DFT results

Crystal	Symmetry	System	Functional	Result
Ba₃PtZrS₆	Cc	K dopant on a Ba site	the study of a defect (r2SCAN, against HSE06's band edges, with one trapped carrier's self-interaction removed)	formation energy of the defect with the Fermi level at mid-gap, under growth conditions that favour it 0.18 eV
NaNi₂CoO₄	Cmmm	-	r2SCAN+U+rVV10	rigidity modulus 117 GPa; E 292 GPa
LiLaPd₆B	F-43m	-	PBEsol	magnetization M 0.0 μ_B/atom
Ce₂O(PO₄)₂	Cmce	-	r2SCAN+U	rigidity modulus 37 GPa; E 101 GPa
OsIn₂Ga	P4₂/mnm	-	HSE06	HSE06 bulk modulus 117 GPa; G_HSE06 69 GPa; HSE06 Young's modulus 174 GPa
SrSn₃Se₄	R-3m	-	r2SCAN+rVV10	formation enthalpy -0.9 eV/atom
Fe3Ga2	C2/m	-	r2SCAN	magnetization M 1.3 μ_B/atom
B2 CoSi	-	-	r2SCAN	highest magnetic moment on any atom 0.97 μB; Js 0.51 T; magnitude of the spin polarisation P at the Fermi energy 41 %; min(E_non-FM) − EFM 61 meV per magnetic atom
RbSc₂Ti₃N₆	P2₁/m	-	r2SCAN	calculated density 3.78 g cm⁻³; E_compound − E_competing phases 24 meV atom⁻¹; cohesive energy of the solid 6.01 eV/atom; total density of states (TDOS) at EF 0.14 per eV per atom
InPS₄	I-4	-	r2SCAN+rVV10	magnetization M 0.0 μ_B/atom
Rb₂ZnBr₄(011) surface	P2₁/m	-	r2SCAN	surface energy per unit area 0.1 J/m^2
Ag₂CdSnSe₄	Pc	-	HSE06	calculated Eg (direct) 1.00 eV; calculated band gap in the presence of spin-orbit coupling 0.91 eV
HgAl₂Se₂	P-6m2	-	HSE06	calculated electronic band gap 1.8 eV
LaPaO₄	I4₁/a	-	HSE06	E_compound − E_competing phases 23 meV atom⁻¹
Sc2Ni7	R-3m	-	r2SCAN	average formation energy E_f for a vacancy set 1.44 eV
Ta₁₇Se₃S₄	P4mm	-	r2SCAN+rVV10	formation enthalpy -0.5 eV/atom
Bi₈Ga₁₄TiRuO₃₆	P2	-	r2SCANh	calculated band gap in the presence of spin-orbit coupling 1.24 eV; E_compound − E_competing phases 28 meV atom⁻¹
RbScAl₄CTeSe₅	Cm	-	r2SCAN+rVV10	formation enthalpy -1.1 eV/atom
Hg₄Cd₅Se₄S₅	C222	-	r2SCAN+rVV10	rigidity modulus 14 GPa; E 39 GPa
Hf4Ge3	I-43d	-	r2SCAN	volume 19 Å³/atom
Ni6IrZn3Ga2	P1	(-221) surface, no spin	r2SCAN	surface energy per unit area 1.7 J/m^2
CaGdLuO₄	Imma	-	PBEsol, at the ground state's structure	estimated energy of the trivalent cerium 5d state below the bottom of the conduction band 0.13 eV
Cs₂NaAlAs₂	Ibam	-	G0W0@r2SCAN	bandgap calculated with G0W0 2.52 eV
Sc2Mg2Zr4Nb2Al9	P-6m2	-	r2SCAN	B0 109 GPa